NaRuO2F2 in P2_1/c by r2SCAN => volume 12 Å³/atom
Hf2N2Te in Immm by r2SCAN => volume 19 Å³/atom
KLaMgS3 in Pnma by r2SCAN+rVV10 => volume 25 Å³/atom
Mg2ZrS4 in Cmcm by r2SCAN => volume 19 Å³/atom
CsCrSnSe4 in Pm by r2SCAN+rVV10 => volume 30 Å³/atom
SrCaRhZn in R3m by r2SCAN+rVV10 => volume 30 Å³/atom
Y2Fe in C2/m by r2SCAN => volume 26 Å³/atom
KLiSb2S4 in Cmcm by r2SCAN => volume 24 Å³/atom
Tl2BaI4 in Cmmm by r2SCAN+rVV10 => volume 47 Å³/atom
Cu2InTe3 in Imm2 by r2SCAN+rVV10 => volume 28 Å³/atom
Ca2YbTaO6 in Pc by r2SCAN => volume 13 Å³/atom
Pd6InSb2 in P-62m by r2SCAN => volume 17 Å³/atom